Computed values

r2SCAN on HSE06 geometries run on 4H-SiC, substitutional nitrogen on the carbon site paired with substitutional titanium on the silicon site, 4H host, C-sublattice h site and Si-sublattice k site, 0 charge state, spin-1/2, near-Cs symmetry finished: net spin on all the C atoms = 0.05 electrons, net spin on all the N atoms = 0.03 electrons, net spin on all the Si atoms = 0.12 electrons, net spin on all the Ti atoms = 0.79 electrons
r2SCAN meta-GGA run on In-Ga-O in the amorphous phase (In:Ga at. ratio 1:2), O atom (bonded to 1 In and 2 Ga; 2.92 Å from the defect) at an O vacancy holding two H (charge 0; as two H on metals; the missing O was bonded to 1 In and 2 Ga; nearest metals Ga at 2.0 Å, Ga at 2.2 Å, In at 2.3 Å, Ga at 2.8 Å and Ga at 3.5 Å) (remark: such values missed their lab check; a learned potential made the glass) finished: quadrupole coupling C_Q of ¹⁷O = 5.52 MHz, field-gradient asymmetry η = 0.02
r2SCAN+rVV10 run on Ti(OiPr)4 adsorbed on bare wurtzite ZnO(10-10), molecularly adsorbed at 0.54 per nm² finished: shortest bond from adsorbate O to surface Zn = 1.94 Å, shortest bond from adsorbate Ti to surface O = 1.93 Å, largest change in Ti-O bond length on adsorption = 0.231 Å, largest change in C-O bond length on adsorption = 0.032 Å, largest change in C-H bond length on adsorption = 0.011 Å
r2SCAN-D4//ωB97X-D3(BJ) run on exchange reaction BBr(CH₂CH₃)₂(g) + Zn(C₂H₅)₂(g) → B(CH₂CH₃)₃(g) + Zn(C₂H₅)Br(g) (remark: not checked against measurements) finished: activation enthalpy at 298 K (from separated reactants, singlet path) = -6.0 kJ/mol